## wurtzite ZnO (space group P63mc), Mg on Zn's site next to Mg on Zn's site, charge 0
DFT (r2SCAN) results
remark: such values missed their lab check, which had only other elements
initial-state Zn 2p BE shift vs. the perfect crystal (avg. of 4 atoms, 2.8 Å from defect center): 0.02 eV
Zn 2p XPS binding energy shift from the pristine host (initial-state approximation, one atom 4.0 Å away from the defect center): 0.02 eV
initial-state Zn 2p BE shift vs. the perfect crystal (avg. of 2 atoms, 4.6 Å from defect center): 0.01 eV